compound  symmetry  method  remark  energy of formation [eV per atom]
MnPt4Ni3  P4mm, no. 99  DFT (LDA)  doubtful: it includes the strain energy of another functional's geometry  -0.1